Calculated properties

Crystal & Symmetry & System & Functional & Remark & Result \\
\hline
VPt2Se4Te2 & C2/m & - & vdW-DF & - & density of states within about 0.2 eV of the Fermi level 0.537 states/eV per atom; spin polarisation near the Fermi level 60.19 %; largest spin moment on one atom 1.678 μB \\
Cu₂InGaO₄ & P3̄m1 & +0.5% [0001] uniaxial strain & WC & - & theoretical band gap 0.4 eV \\
ordered In₀.₅Ga₀.₅Se & P6̄m2 & - & r2SCAN+D3(BJ) & - & energy of formation -0.7 eV per atom \\
WAl5 & P6322 & - & DFT (PBEsol) & - & density of states within about 0.4 eV of the Fermi level 0.181 states/eV per atom \\
ordered Sn₀.₂Si₀.₈C & P3m1 & +1% [0001] uniaxial strain & DFT (PBEsol) & - & theoretical smallest direct gap 2.404 eV \\
TiSi₂C₃ & I4̄m2 & +2% biaxial strain in (001), no Poisson relaxation & DFT (PBE) & doubtful & mean electronic relative permittivity 10.91 \\
Ga₂AlAs₃ & Imm2 & ε_biax = -0.8% in the (001) plane & GFN1-xTB (tight binding) & - & volume 23 Å³ per atom \\
SrCaScReO₆ & F4̄3m & - & LAK & - & net moment 0.0 μB per atom \\
PbSiGe2 & P-4m2 & - & PET-MAD-S 1.6 (machine-learned potential) & - & energy of formation 0.2 eV per atom \\
Li₇TaO₆ & R3 & +4.5% strain along the [0001] axis, no transverse cell relaxation & DFT-LDA & doubtful & hole mass (harmonic mean over directions) 1.223 m_e \\
CuSnO₂ & - & 2D sheet, +2% uniaxial strain along the shortest lattice vector, other dimensions fixed & DFT (PBEsol) & - & work function 5.3 eV \\
AuTe₂I & Pmma & ε_biax = +1.2% in the (001) plane & DFT (PBE) & - & energy relative to the unstrained cell 1.704 meV/atom; mean in-plane stress, positive in tension 0.674 GPa \\
Sc₂InN₃ & P3̄m1 & - & HSE06 hybrid DFT & - & theoretical band gap 1.6 eV \\
WCo₃Si₈ & Cmmm & - & GFN1-xTB (tight binding) & doubtful: it relaxed to a cell whose proportions differ from the given one's by over 8%; without LO-TO splitting & top optical phonon 404 cm⁻¹ \\
Pb₂CGe & P4̄m2 & - & rev-vdW-DF2 & - & volume 27 Å³ per atom \\
chalcopyrite ZnGeAs2 & I-42d & -3% uniaxial strain along [001] & BLYP & - & energy relative to the unstrained cell 4.268 meV/atom; uniaxial stress, positive in tension -1.758 GPa \\